formula  symmetry  system  method  remark  result  experimental value
BaGe2Zr  Pmn21  ε_[010] = -2%, uniaxial  MACE-MPA-0 (machine-learned potential)  -  atomic volume 24.6 Å^3/atom  -
O6PbSr2Ti  P4/mmm  -  AM05  -  θD from elastic constants 494.1 K  -
S5Ta2  Cmmm  under an applied pressure of 1.5 GPa  PET-OMAD-S (machine-learned potential)  -  atomic volume 23.4 Å^3/atom  -
In2GaAlN4  P3m1  -  GW (G0W0@PBE)  -  calculated direct band gap 0.881 eV  -
Al2O5Zn2  P63/mmc  under an applied pressure of 4 GPa  DFT (PBEsol)  -  calculated direct band gap 2.142 eV  -
InGaSb2  P3m1  -  MS2  -  ΔEf -0.08 eV/atom  -
CN4SiTa4W4  C222  -  DFT (r2SCAN)  -  DOS within ~0.4 eV of EF 0.401 states/eV per atom  -
Ta3Ru2  P4/mmm  -  DFT (PBEsol)  -  atomic volume 15.9 Å^3/atom  -
InSb3S6  R3m  -  PBE+D3(BJ)  -  atomic volume 23.2 Å^3/atom  -
CuPt-type AlInP2  -  biaxial ε∥ = -3%, (0001) plane  PET-OMAD-S (machine-learned potential)  -  strain energy 19.81 meV atom⁻¹; average in-plane stress (tensile positive) -4.815 GPa  -
O2Ti-B  -  -3% [010] uniaxial strain, lateral dimensions fixed  GFN1-xTB (tight binding)  doubtful  electron effective mass m* 2.26 m0  unstrained O2Ti (anatase, I41/amd): electron mass = 1 m_e (smallest effective mass, slightly oxygen-deficient)
MoNi2Cu  Fm-3m  -  DFT (PBEsol)  -  volumetric mass density 9.669 g/cm³; mean distance to the closest neighbouring atom 2.490 Å; lattice parameter a 5.751 Å; Mo-site bond length averaged over the 8 nearest neighbours 2.490 Å  -